DFT results

tetragonal Li2CrF6 [P4_2/mnm], substitutional zinc on the lithium site, 1 in 8
functional: PBEsol+U
total spin moment m_s of the cell: 9 Bohr magnetons
maximum spin magnetic moment on a single atom: 2.562 Bohr magnetons

monoclinic Ga2AlP3 [Cm], neutral aluminum-site vacancy (site 1 of 2), 36-atom cell
functional: MS1
total spin moment m_s of the cell: 3 Bohr magnetons
maximum spin magnetic moment on a single atom: 0.290 Bohr magnetons

ferroelectric orthorhombic hafnium oxide, substitutional scandium on the hafnium site, 1 in 8
functional: LDA
total spin moment m_s of the cell: 0.967 Bohr magnetons
maximum spin magnetic moment on a single atom: 0.349 Bohr magnetons

trirutile nickel tantalate, substitutional copper on the nickel site, 1 in 4
functional: r²SCAN
total spin moment m_s of the cell: 7 Bohr magnetons
maximum spin magnetic moment on a single atom: 1.690 Bohr magnetons

cubic ordered Sr0.25Ca0.75O [Pm-3m], substitutional sodium on the strontium site, 1 in 4
functional: HSE
total spin moment m_s of the cell: 1 Bohr magnetons

monoclinic ordered Cd0.8Hg0.2Se0.4Te0.6 [Cm], substitutional bismuth on the tellurium site (site 2 of 3), 1 in 9
functional: MS-B86bl
remark: doubtful: the moment doesn't fit the electron count, so bands are partly filled on this k-mesh
total spin moment m_s of the cell: 0.556 Bohr magnetons
maximum spin magnetic moment on a single atom: 0.091 Bohr magnetons

rhombohedral Ba3W2O9 [R-3c], substitutional cesium on the barium site, 1 in 6
functional: GGA-PBEsol
total spin moment m_s of the cell: 1 Bohr magnetons
maximum spin magnetic moment on a single atom: 0.277 Bohr magnetons

chalcopyrite zinc tin arsenide, substitutional niobium on the tin site, 1 in 8
functional: r²SCAN
total spin moment m_s of the cell: 0.999 Bohr magnetons
maximum spin magnetic moment on a single atom: 0.682 Bohr magnetons